{"compound": "bare TiN(100) slab", "system": "reaction [C4H9S]* + InMe3 → Me* + [C4H9S]InMe2 (InMe3 = trimethylindium) at a full inhibitor layer of butanethiol (bound by BuSH → C4H9S* + ½ H2; 5.6 per nm²), less one molecule per cell,, 1.78 nm² cell, gas at 10 Pa", "method": "transition-state theory on r2SCAN+rVV10", "remark": "not checked against measurements; in the adsorbed product the ligand only bridges to the surface; the reference layer relaxed to a lower form; the separated products may be too high; with estimated vibrations", "log10 of the prefactor of desorption of the gaseous product in s⁻¹ at 250 °C": 20.0, "log10(k_des/s⁻¹) of the gaseous product at 250 °C": 6.1}
{"compound": "hydroxylated m-ZrO2(-111) surface (4.5 bridging OH/nm²)", "system": "reaction [C4H10O3P]H* + Hf(NMe2)4 → [C4H10O3P]Hf(NMe2)3* + HNMe2 (Hf(NMe2)4 = tetrakis(dimethylamido)hafnium) at a full inhibitor layer of butylphosphonic acid (bound by BuPO3H2 + OH* → PC4H10O3* + H2O; 4.5 per nm²), less one molecule per cell,, 1.33 nm² cell, gas at 10 Pa", "method": "transition-state theory on r2SCAN+rVV10", "remark": "not checked against measurements; a chelated product may be lower; the reference layer relaxed to a lower form; with estimated vibrations", "log10 of the prefactor of desorption of the gaseous product in s⁻¹ at 250 °C": 15.5, "log10(k_des/s⁻¹) of the gaseous product at 250 °C": 7.2}
{"compound": "amorphous TiO2 with 4.1 OH per nm²", "system": "reaction [C4H9O3P]H* + Ru(EtCp)2 → [C4H9O3P]Ru(EtCp)* + EtCpH (Ru(EtCp)2 = bis(ethylcyclopentadienyl)ruthenium) at a full inhibitor layer of butylphosphonic acid (bound by BuPO3H2 + OH* → PC4H10O3* + H2O; 3.4 per nm²), 1.46 nm² cell, gas at 10 Pa", "method": "transition-state theory on r2SCAN+rVV10", "remark": "not checked against measurements; one patch of a glass that a learned potential made; with estimated vibrations", "log10 of the prefactor of desorption of the gaseous product in s⁻¹ at 250 °C": 18.9, "log10(k_des/s⁻¹) of the gaseous product at 250 °C": 6.1}
{"compound": "amorphous SiO2 surface bearing 4.1 OH groups per nm²", "system": "reaction O-H* + Ru(EtCp)2 → O-Ru(EtCp)* + EtCpH (Ru(EtCp)2 = bis(ethylcyclopentadienyl)ruthenium) at a full inhibitor layer of pivalic acid (bound by tBuCOOH + OH* → C5H9O2* + H2O; 2.8 per nm²), less one molecule per cell,, 1.45 nm² cell, gas at 10 Pa", "method": "transition-state theory on r2SCAN+rVV10", "remark": "not checked against measurements; one patch of a glass that a learned potential made; the separated products may be too high; the slab has a lower form; with estimated vibrations", "log10 of the prefactor of desorption of the gaseous product in s⁻¹ at 250 °C": 20.5, "log10(k_des/s⁻¹) of the gaseous product at 250 °C": 8.7}